PBEsol on HSE06 geometries run on monoclinic hafnium oxide, N_O-N_O, charge -1, spin 1/2, on the O site with 4 Hf at a mean 2.20 Å and the O site with 4 Hf at a mean 2.20 Å, about Ci symmetry, nucleus: Hf with 6 O at 2.04 to 2.26 Å and 1 N at 2.17 Å, 2.17 Å from the atom with the most spin, mean of 2 alike (remark: this charge is never the stable one; the isotropic part lacks core polarization) finished: isotropic hyperfine coupling constant of ¹⁷⁷Hf = 12.2 MHz, ¹⁷⁷Hf dipolar HFC A_dip (A∥ = A_iso + 2A_dip) = 2.17 MHz
r2SCAN ΔSCF on r2SCAN+rVV10 geometries run on α-cristobalite SiO2 (101) with a trimethylsiloxy grafting density of 2.4 nm⁻² and a surface OH density of 2.4 nm⁻², O atom (in O4Ru; bonded to Ru, and to Si of the surface) of reacted RuO4 (turned into CH3O4Ru (with CH3 from the slab, on Si)), at a coverage of 0.61/nm² (remark: not checked against measurements; one of several forms of this termination; other products may be lower) finished: O 1s XPS chemical shift referenced to the O atom bonded to Ru in the free RuO4 molecule = -2.87 eV, O 1s initial-state shift vs. Ru-bound O in RuO4(g) = -2.24 eV, final-state component ΔE_final of the O 1s shift from O bonded to Ru in RuO4 gas = -0.63 eV
RPBE//rev-vdW-DF2 run on the reaction CHC(O)CHC(C)O* → CC(O)CHC(C)O* + H* on Rh(211) finished: intrinsic activation energy of the surface step, from the adsorbed reactant = 0.51 eV
rev-vdW-DF2 on r2SCAN+rVV10 geometries run on single Hf atom on freestanding pristine monolayer 1H-MoTe2 (remark: the same calculation in r2SCAN+rVV10 missed its lab check) finished: maximum binding energy over all sites, relative to the free atom (positive = bound) = 5.53 eV
PBEsol on r2SCAN geometries run on tungsten mononitride (Pm-3m), point defect Mo_W (remark: not checked against measurements) finished: dissolution energy of Mo with elemental bulk Mo and W as reference states = -0.04 eV
DFT (LDA) run on polar orthorhombic (Pca21) HfO2 with Sc on 6.25% of the cation sites and Ta on 6.25% of the cation sites, stress-free, one quasi-random Hf28Sc2Ta2O64 cell finished: direction-averaged clamped-strain static permittivity = 21.6, low-frequency dielectric constant along [100], the long axis, at constant strain = 19.5, static dielectric constant along b at fixed strain = 24.0, ε_cc(0) at fixed strain, c being the polar axis = 21.4
LAK on r2SCAN geometries run on low-density amorphous structure of InGaZnO4 at 4.75 grams per cubic centimetre, Ga atom (bonded to 4 O at 1.77 to 1.91 Å), defect-free, melt-quenched sample 4 (remark: such values missed their lab check; a learned potential made the glass) finished: gallium-71 quadrupolar coupling C_Q = -25.0 MHz
CCSD(T)//ωB97X-D3(BJ) run on gaseous NiS, name: nickel monosulfide (remark: not checked against measurements) finished: vertical IP = 8.65 eV, IP_ad = 8.69 eV
B3LYP-D4/C-PCM with no outer waters run on aqueous [CeCl(H2O)7]³⁺, square antiprismatic, singlet finished: largest harmonic wavenumber = 3812 cm^-1
B3LYP-D4/C-PCM run on the third transition state in the aqueous cleavage of the Si-N bond of Si(OH)F2-NHSiH3 (a cluster model of silicon nitride) by F⁻, 3 further explicit waters, etchant at 1 mol/L, associative path; at this point: Si-F forms finished: length of the Si–N bond to the leaving group = 1.979 Å, imaginary-mode frequency ν_i (magnitude) = 146 cm^-1, bond-forming Si–F distance = 2.488 Å, forming bond–leaving group bond angle = 88 degrees
B2GP-PLYP-D3(BJ)//ωB97X-D3(BJ) run on gas-phase dissociation IrCp(thf) → IrCp + THF, thf: tetrahydrofuran (remark: not checked against measurements; a ground state's spin is unsure) finished: D_0 = 1.31 eV
r2SCAN+rVV10 with HSE06 band edges run on monoclinic arsenic triselenide (P2_1/c), point defect Ga_As, 4e position, CN = 3 (Se), average neighbour distance 2.42 Å (remark: a lower state may be missing) finished: no-phonon line energy for hole trapping by the defect in charge state -2 = 1.65 eV, Franck–Condon shift for hole capture at charge -2 = 0.58 eV, average phonon energy for hole capture in charge state -2 = 15 meV, classical energy barrier for hole capture by multiphonon emission at charge -2 = 0.50 eV, photoluminescence linewidth at 300 K for recombination of a valence-band hole with the defect in charge state -2 = 0.41 eV
rev-vdW-DF2 run on clean alpha-Al2O3 (0001), ordered monolayer of the thiol C6HF5S (R-SH → RS* + H*, R = pentafluorophenyl, H* on a surface anion), molecular coverage 2.56 nm⁻², 1 per periodic cell finished: mean count of surface attachment bonds = 2 per molecule, adsorbate–substrate bond distance r(F–Al) = 2.08 Å, adsorbate–substrate bond distance r(S–Al) = 2.28 Å
LC-ωPBE-D3(BJ)/SMD//B3LYP-D4 with no outer waters run on the aqueous equilibrium [Mn(NH2OH)(H2O)5]²⁺ + NH2OH ⇌ [Mn(NH2OH)2(H2O)4]²⁺ + H2O, ligand, in any protonation state: hydroxylamine (remark: the same calculation in ωB97M-V/SMD missed its lab check; the method's mean absolute error on like measurements is 8.8 log units) finished: log10 of the association constant at 25 °C = 2.3
DFT-r2SCAN run on diamond cubic silicon, Li_i-Al_Si, defect charge of 0 (remark: such values missed their lab check; one k-point can split like atoms by about 0.3 eV; the frozen core may make Si's shifts 10 to 20% too large) finished: initial-state E_B(defective) − E_B(pristine) for Si 2p, averaged over 3 atoms 2.3 Å from the defect center = -0.37 eV, initial-state E_B(defective) − E_B(pristine) for Si 2p, averaged over 3 atoms 3.1 Å from the defect center = 0.17 eV, silicon 2p initial-state core-level shift (CLS) in binding energy with respect to the pristine crystal, for the one atom with the lower value among 2 inequivalent types 3.6 Å from the center of the defect = -0.53 eV, mean Si 2p BE shift vs. defect-free bulk in the initial-state approximation (3 atoms 3.6 Å from the defect centre, higher-valued of 2 groups at this distance) = 0.18 eV, initial-state Si 2p BE shift vs. pristine bulk (one atom, 4.0 Å from defect center) = -0.05 eV, initial-state E_B(defective) − E_B(pristine) for Si 2p, averaged over 3 atoms 4.8 Å from the defect center = -0.09 eV
HSE06-D3(BJ)//r2SCAN+rVV10 run on AlN(0001), with NH2 on three in four of the top Al atoms and NH3 on the rest, carrying the product of N-H* + Mo(NtBu)2(NMe2)2 → N-Mo(NtBu)2(NMe2)* + HNMe2, H2 adsorbed, 1.00 nm² cell (remark: not checked against measurements; the polar slab has an unscreened field; the precursor's own reaction is doubtful) finished: molecular adsorption energy (negative if bound) = -0.12 eV
DFT-PBEsol run on molybdenum disilicide (I4/mmm), point defect Re_Si finished: local magnetic moment of the Re defect atom, positive when parallel to the cell's total moment = 0.65 Bohr magnetons
RPBE on rescaled rev-vdW-DF2 geometries run on outward F diffusion at CoSi2(111) (Si-terminated), weakest-bound of 5 F adatoms per supercell (10.1 atoms/nm²), from its preferred site 2.58 to 5.16 Å below the surface to its preferred subsurface site in the top 2.58 Å, others still adsorbed (remark: not checked against measurements; the thin clean slab is slightly more stable with its upper planes slid) finished: overall activation energy (no ZPE) = 0.45 eV
DFT-PBEsol run on hcp ruthenium (P6_3/mmc), V_Ru-mediated Mo_Ru diffusion, path: the lowest for long-range travel finished: migration energy = 2.45 eV
DFT-r2SCAN run on In/Ta co-doped tetragonal Hf0.5Zr0.5O2 (P42/nmc) with 12.5% In and 12.5% Ta on the cation sites, cell and ions relaxed to zero stress, single Hf12Zr12In4Ta4O64 SQS cell (remark: not checked against measurements) finished: shortest cell edge in the pseudocubic setting = 5.071 Å, intermediate edge length of the pseudocubic cell = 5.095 Å, pseudocubic long-axis length = 5.308 Å
transition-state theory with Eckart tunneling on PW6B95-D3(BJ)//ωB97X-D3(BJ) run on the gas-phase reaction MoO2Br2 + Si(OCH3)(OSiH3)3 → MoO2(CH3O)Br + SiBr(OSiH3)3, second reactant: a molecular model of a methoxy group; surface modeled: silica (remark: not checked against measurements; part of the path wasn't followed, so the barrier may be higher) finished: log10 of the bimolecular rate constant in cm³/(molecule·s) at 100 °C (high-pressure limit) = -27.4, log10 of the bimolecular rate constant in cm³/(molecule·s) at 200 °C (high-pressure limit) = -25.3, log10 of the bimolecular rate constant in cm³/(molecule·s) at 300 °C (high-pressure limit) = -23.8, log10 of the bimolecular rate constant in cm³/(molecule·s) at 400 °C (high-pressure limit) = -22.8
transition-state theory on r2SCAN+rVV10 run on amorphous Si3N4 surface with 4.3 NH2 nm⁻² and 4.3 NH nm⁻², reaction [C2F3O2]* + Ru(EtCp)2 → EtCp* + [C2F3O2]Ru(EtCp) (Ru(EtCp)2 = bis(ethylcyclopentadienyl)ruthenium) at a full inhibitor layer of CF3COOH (bound by CF3COOH + NH2* → C2O2F3* + NH3; 3.4 per nm²), 1.16 nm² slab cell, gas phase at 10 Pa (remark: not checked against measurements; a structure isn't fully relaxed; from a constrained structure, not a true saddle; its edge-sharing tetrahedra may be unusually reactive; one patch of a glass that a learned potential made; other bonds change too; the final products' energy is unknown; the slab has a lower form; with estimated vibrations) finished: log10(net TOF / s⁻¹) at 150 °C, without competing reactions = -61.6, log10(net TOF / s⁻¹) at 250 °C, without competing reactions = -50.1, log10(net TOF / s⁻¹) at 350 °C, without competing reactions = -42.3
DFT-HSE06 run on 4H-silicon carbide (P6_3mc), point defect Zn_Si, 4H polytype, charge -1, spin 1/2, on the hexagonal site of Si, about Cs symmetry, nucleus: C with 4 Si at 1.88 to 1.89 Å, 2.94 Å from the atom with the most spin finished: smallest-magnitude principal value of the ¹³C hyperfine tensor = 5.84 MHz, intermediate-magnitude principal value of the ¹³C hyperfine tensor = 6.13 MHz, principal ¹³C hyperfine coupling constant of largest magnitude = 18.0 MHz, core spin-polarisation contribution to the ¹³C Fermi contact term = -4.21 MHz
DFT-r2SCAN run on the (41-52) twin boundary in WC-type TaN (remark: not checked against measurements; a lower structure may exist) finished: W_sep referenced to bulk-cut surfaces after relaxation = 3.29 J/m2